First-principles data

## the reaction Ru(cymene)(chd)* → Ru(cyclo[CH2CHCHCHCHCH])(cymene)* + H* on Ru(0001), chd: 1,3-cyclohexadiene, cymene: p-cymene
optB88-vdW//rev-vdW-DF2 results
remark: this method puts whole depositions too far uphill
reaction energy at infinite separation of the adsorbed species: -2.28 eV

## 1,3-CHD_ads → cyclo[CH2CHCHCHCHCH]_ads + H_ads on the (110) facet of Mo, chd: 1,3-cyclohexadiene
r²SCAN+rVV10//rev-vdW-DF2 results
remark: not checked against measurements
reaction energy at infinite separation of the adsorbed species: -0.64 eV